DFT results

| Compound | Space group | Method | Result |
|---|---|---|---|
| F1 Hf1 N1 | P2$_1$/c, monoclinic | r2SCAN meta-GGA | gap slope with pressure 1.0 meV/GPa; calculated gap slope with log volume -0.15 eV; calculated least direct gap slope with log volume -0.33 eV; hydrostatic bulk modulus 148 GPa |
| strontium yttrium titanium oxide (Sr$_3$YTi$_2$O$_9$) | P$\bar{3}$m1, trigonal | r2SCAN meta-GGA | magnetisation 0.058 T; spin polarisation at Fermi level -93 % |
| F4 O1 Se1 Tl2 | Cmcm, orthorhombic | r2SCAN+rVV10 | electron mass within layers 0.38 m_e; electron density of states mass 0.59 m_e; effective density of conduction states at 300 K 1.1e+19 per cm³; distance to the next conduction band 0.38 eV; hole mass 1.2 m_e; hole mass within layers 0.84 m_e |
| Ac2 H2 Se1 Te1 | P$\bar{3}$m1, trigonal | r2SCAN meta-GGA | nearest neighbours (Ac–H) 2.52 Å; nearest neighbours (Ac–Se) 3.24 Å; nearest neighbours (H–Te) 3.40 Å |